Computed values

* TaNbRu4Co2 (P4/mmm), neutral Ru vacancy, 32-atom cell: HSE06 hybrid DFT density of states within about 0.4 eV of the Fermi energy 0.752 states/eV per atom
* tetragonal Ir5CrV4 (#123), (110)-oriented surface, 7.6 Å film: r2SCAN meta-GGA average nearest-neighbor distance 2.537 angstrom, z_max − z_min of the slab's atomic positions 5.732 angstrom, shortest interatomic distance d_min 2.382 angstrom
* BaSr2Zn4 (Immm), (100) surface, 8.8 Å film: DFT (PBEsol) density of states within about 0.2 eV of the Fermi energy 0.847 states/eV per atom
* MoCrC2 (P63/mmc), Co substituting for Cr, 12.5% Co: r2SCAN meta-GGA density of states within about 0.4 eV of the Fermi energy 0.541 states/eV per atom
* tetragonal Pt2Fe (#141), (001)-oriented surface, 5.7 Å film: DFT-LDA work function φ 5.23 eV
* MnNi6Al (P4/mmm): r2SCAN meta-GGA volume per atom 11.1 Å^3/atom
* tetragonal TlLi2AsS4 (#121): MS-PBEl enthalpy of formation -0.66 eV per atom
* Fe6Co (R-3), (11-20) surface, 10.5 Å film: PBEsol+DMFT calculated E_gap 0.00 eV
* Rh4P4SeS3 (R3): mBJ hole effective mass mh* harmonically averaged over directions 0.530 mₑ, 50th-percentile optical transition energy 3.853 eV
* hexagonal TaTi2 (#191), (10-11)-oriented surface, 11.3 Å film: r²SCAN+SOC (remark: doubtful: it includes the strain energy of another functional's geometry) specific surface energy 2.34 J m⁻²
* tetragonal Au2Pd3Pt (#123): DFT (PBEsol) lowest ω_opt(Γ) (< 0 if imaginary) 57.89 cm^-1
* tetragonal CoCr2 (#139), (001)-oriented surface, 11.1 Å film: HSE06 hybrid DFT (remark: doubtful: it includes the strain energy of another functional's geometry) specific surface energy 3.87 J m⁻²
* monoclinic AlIn7P4As4 (#6), point defect Al_P^{0} (site 3 of 4), 32-atom cell: r2SCAN meta-GGA average nearest-neighbor outward relaxation at the defect site 0.082 angstrom, greatest distance moved by any host atom 0.135 angstrom
* monoclinic Ti3Ca2O8 (#12), point defect In_Ca, 1 in 8: vdW-DF-C09 calculated largest Eg near the Fermi energy 2.865 eV, calculated HOMO-LUMO energy gap ΔEHL 0.000 eV
* rhombohedral PtTe (#166), point defect W_Pt, 1 in 14: DFT-LDA (remark: doubtful: it includes the strain energy of another functional's geometry) substitution energy 1.83 eV
* orthorhombic In2Pd3Sb (#63): DFT-LDA (remark: doubtful: it includes the strain energy of another functional's geometry) enthalpy of formation -0.42 eV per atom